Computed values

compound, symmetry, case, functional, calculated widest gap near the Fermi level [eV], calculated gap between filled and empty levels [eV]
CaCdF₄, No. 166, "indium at the calcium position (InCa), 1 in every 4 substituted", PBE, 3.358, 0.000
Sc₄AlN₅, No. 166, "neutral lithium interstitial (Liᵢ), 40-atom supercell", r²SCAN, 0.635, 0.000
ScInAl₂O₆, No. 146, "cadmium at the aluminum position (CdAl) (site 1 of 2), 1 in every 8 substituted", r²SCAN, 3.528, 0.000
In₄Se₃S, No. 156, "lead at the indium position (PbIn) (site 4 of 4), 25% Pb doping, +1% biaxial strain in the (0001) plane", HSE06, 0.816, 0.000